Calculated properties

Formula, System, Method, Remark, Result
free-standing (110) slab of monoclinic (P21/c) ZrO2 with 3 cation layers, unpassivated, r2SCAN on r2SCAN+rVV10 geometries, not checked against measurements, E_surf (mean of both faces) 1.8 J m⁻²; ΔE vs. bulk monoclinic (P21/c) 1443.7 meV per cation; magnitude of the vacuum-level step across the film 0.10 eV
a free-standing (111) film of 5 cation layers cut from non-polar orthorhombic (Pbcn) Hf0.5Zr0.5O2, "indexed on a 4.9 × 5.7 × 5.2 Å cell, Hf and Zr in alternate planes, at +3% biaxial strain, bare", r2SCAN+rVV10, not checked against measurements; it may have no barrier to the lower form; only metastable, "E_surf (mean of both faces, relative to the equally strained crystal) 1.6 J m⁻²; energy with respect to strain-free monoclinic bulk (P21/c) 702.4 meV per cation; ΔE above the lowest-energy configuration found for the same film 85 meV per cation; vacuum level offset ΔE_vac (positive polar face minus negative polar face) -0.09 eV"